Formula; System; Method; Remark; Result
O2 adsorbed on bare 4H-SiC(11-20); coverage 0.93 per nm², intact; ωB97M-V//r2SCAN+rVV10; the same calculation in r2SCAN+rVV10 missed its lab check; adsorption energy, defined as E(adsorbate/surface) − E(surface) − E(free adsorbate) -2.67 eV
Ru(PhEt)(chd) adsorbed on Ru(10-15) precovered with 11.8 H per nm²; 1.69 nm² cell, PhEt: ethylbenzene, chd: 1,3-cyclohexadiene; r2SCAN+rVV10//rev-vdW-DF2; "the same calculation in rev-vdW-DF2 missed its lab check on clean surfaces; an adsorbate's ring lies on the surface, and has nearly left its metal"; energy of adsorption (negative = exothermic) -4.48 eV
SiH2Cl2 adsorbed on Ru/Si-terminated CsCl-type RuSi(110) precovered with 2.1 tmm per nm²; 0.97 nm² cell, tmm: trimethylenemethane; r2SCAN+rVV10//rev-vdW-DF2; "the same calculation in rev-vdW-DF2 missed its lab check on clean surfaces; the surface itself rearranges; the layer rearranges into a higher form than its reference, and a lower one may exist; an adsorbed state may be short-lived; it may split as it lands"; "energy of adsorption (negative = exothermic) -1.43 eV; adsorption energy difference from the bare surface (positive if weaker) 0.47 eV"
atomic N adsorbed on bare tetragonal SrTiO3(001), TiO2-ended; coverage 0.83 per nm²; ωB97M-V//r2SCAN+rVV10; "not checked against measurements; the real surface's reconstruction is left out; a bond of the surface opens"; "adsorption energy, defined as E(adsorbate/surface) − E(surface) − E(free adsorbate) -2.27 eV; E_ads (vs. ½ N2) 2.74 eV"
Si2Cl6 on Ni/Si-terminated NiSi(111) with preadsorbed Cp (1.9 nm⁻²); 1.54 nm² cell; rev-vdW-DF2; this method missed its lab check on clean surfaces; energy of adsorption (negative = exothermic) -0.67 eV
SiF3CH3 adsorbed on Si/Ti-terminated C54-TiSi2(131) (axes a < b < c); -; optB88-vdW//rev-vdW-DF2; the same calculation in rev-vdW-DF2 missed its lab check; "energy of adsorption (negative = exothermic) -0.87 eV; E_form using CH4, SiH4, HF and H2 gases as references -4.89 eV"
CH4 adsorbate on Rh(100); -; RPBE//rev-vdW-DF2; the same calculation in rev-vdW-DF2 missed its lab check; energy of adsorption (negative = exothermic) 0.13 eV
Co(acac)2 adsorbed on Si-terminated CoSi2(111) precovered with 4.0 CH3 per nm²; 1.49 nm² cell, acac: acetylacetonate; r2SCAN+rVV10//rev-vdW-DF2; "the same calculation in rev-vdW-DF2 missed its lab check on clean surfaces; the surface itself rearranges; may be bound too weakly, as this method favours another spin"; energy of adsorption (negative = exothermic) -1.88 eV
EtOH adsorbed on Si(100)-(2×1), with one Br on each dimer atom; coverage 0.85 per nm², intact; rev-vdW-DF2//r2SCAN+rVV10; not checked against measurements; adsorption energy, defined as E(adsorbate/surface) − E(surface) − E(free adsorbate) -0.25 eV
Si2H6/Ir(211) with 1.6 acac nm⁻² preadsorbed; 1.82 nm² cell, acac: acetylacetonate; optB88-vdW//rev-vdW-DF2; "the same calculation in rev-vdW-DF2 missed its lab check on clean surfaces; it may split as it lands; the layer has a lower arrangement that the search missed"; energy of adsorption (negative = exothermic) -0.66 eV
adsorbed N2O on bare Ni(111); coverage 1.20 per nm², intact; vdW-DF2; "the same calculation in r2SCAN+rVV10 missed its lab check; at best metastable, as a reacted form is lower in r2SCAN+rVV10"; adsorption energy, defined as E(adsorbate/surface) − E(surface) − E(free adsorbate) -0.14 eV
adsorbed Cl atom on Si-terminated tetragonal WSi2(112) in the presence of preadsorbed Br (6.4 atoms nm⁻²); 1.24 nm² cell; RPBE//rev-vdW-DF2; "the same calculation in rev-vdW-DF2 missed its lab check on clean surfaces; the surface itself rearranges; the layer rearranges into a higher form than its reference, and a lower one may exist; the layer has a lower arrangement that the search missed"; "energy of adsorption (negative = exothermic) -2.43 eV; adsorption energy difference from the bare surface (positive if weaker) 1.06 eV"
HNMe2 adsorbed on α-cristobalite SiO2(101) with 4.9 Cl per nm²; coverage 0.61 per nm², intact; ωB97M-V//r2SCAN+rVV10; not checked against measurements; adsorption energy, defined as E(adsorbate/surface) − E(surface) − E(free adsorbate) -0.38 eV
SiH2Cl2 on fluorinated anatase TiO2(001) with on-top F at 4.7 nm⁻²; coverage 0.78 per nm², intact; RPBE-D3//r2SCAN+rVV10; "not checked against measurements; partly dissociated, with a bond stretched by over 18%; the real surface's reconstruction is left out; at best metastable, as a reacted form is lower in r2SCAN+rVV10"; adsorption energy, defined as E(adsorbate/surface) − E(surface) − E(free adsorbate) -0.36 eV
MoCl5 adsorbed on Mo(110) precovered with 5.3 CO per nm²; 1.12 nm² cell; RPBE//rev-vdW-DF2; "the same calculation in rev-vdW-DF2 missed its lab check on clean surfaces; an adsorbed state may be short-lived; it may split as it lands"; "energy of adsorption (negative = exothermic) -3.55 eV; adsorption energy difference from the bare surface (positive if weaker) 0.54 eV"
CH3NCH2 adsorbed on Co/Si-terminated CoSi(100) precovered with 12.8 Si per nm²; 1.17 nm² cell; rev-vdW-DF2; this method missed its lab check on clean surfaces; "energy of adsorption (negative = exothermic) -1.83 eV; adsorption energy difference from the bare surface (positive if weaker) 0.06 eV"
SiH3N(CH3)2 on TaSi2(10-12) with Si termination and an Cl precoverage of 7.9 per nm²; 1.53 nm² cell; RPBE//rev-vdW-DF2; "the same calculation in rev-vdW-DF2 missed its lab check on clean surfaces; the surface itself rearranges; the layer rearranges into a higher form than its reference, and a lower one may exist; an adsorbed state may be short-lived; it may split as it lands; the layer has a lower arrangement that the search missed; may include a further rebuilding of the surface"; "energy of adsorption (negative = exothermic) 1.09 eV; adsorption energy difference from the bare surface (positive if weaker) 1.60 eV"
Zr(NEtMe)4 adsorbed on hydroxylated rutile SnO2(110), with 4.7 terminal OH and 4.7 bridging OH per nm²; coverage 0.58 per nm², intact; rev-vdW-DF2//r2SCAN+rVV10; "not checked against measurements; the gap nearly closes, so it's sensitive to the cell and method; depends on the slab's thickness; at best metastable, as a reacted form is lower in r2SCAN+rVV10"; adsorption energy, defined as E(adsorbate/surface) − E(surface) − E(free adsorbate) -1.10 eV
CO2 adsorbate on Al/Cu-terminated η2-CuAl(001) slab (axes b < c < a); -; r2SCAN+rVV10//rev-vdW-DF2; the same calculation in rev-vdW-DF2 missed its lab check; "energy of adsorption (negative = exothermic) -1.64 eV; ΔE_form with H2O, CH4 and H2 gases as the energy reference 0.68 eV"
Al(CH3)3 on the θ-CuAl2(101) surface terminated by Al and Cu; -; r2SCAN+rVV10//rev-vdW-DF2; "the same calculation in rev-vdW-DF2 missed its lab check; some starts fell apart, so it may be short-lived"; "energy of adsorption (negative = exothermic) -1.08 eV; formation energy relative to Al(s), CH4(g) and H2(g) 1.10 eV"
PF3 adsorbed on Si-terminated PtSi(011) (b < a < c) precovered with 12.7 Pt nm⁻²; 1.58 nm² cell; RPBE//rev-vdW-DF2; "the same calculation in rev-vdW-DF2 missed its lab check on clean surfaces; the surface itself rearranges; the layer rearranges into a lower form than its reference; an adsorbed state may be short-lived; the layer has a lower arrangement that the search missed; the layer is metastable"; energy of adsorption (negative = exothermic) -0.89 eV
C2H2 adsorbed on Si-terminated Mo3Si(110) precovered with 11.8 N per nm²; 1.35 nm² cell; rev-vdW-DF2; "this method missed its lab check on clean surfaces; the surface itself rearranges; the layer rearranges into a higher form than its reference, and a lower one may exist; the layer has a lower arrangement that the search missed; may include a further rebuilding of the surface"; "energy of adsorption (negative = exothermic) -2.28 eV; adsorption energy difference from the bare surface (positive if weaker) 0.02 eV"
nitrogen adatom on the clean NiO (100) surface; coverage 0.73 per nm²; RPBE-D3//r2SCAN+rVV10; "not checked against measurements; no Hubbard U; a bond of the surface opens"; "adsorption energy, defined as E(adsorbate/surface) − E(surface) − E(free adsorbate) -3.20 eV; E_ads (vs. ½ N2) 1.86 eV"
SiH2Cl2 on NbSi2(10-12) with Si termination and an Nb precoverage of 16.9 per nm²; 1.53 nm² cell; optB88-vdW//rev-vdW-DF2; "the same calculation in rev-vdW-DF2 missed its lab check on clean surfaces; the surface itself rearranges; an adsorbed state may be short-lived; it may split as it lands; the layer has a lower arrangement that the search missed; the layer is metastable"; energy of adsorption (negative = exothermic) -3.09 eV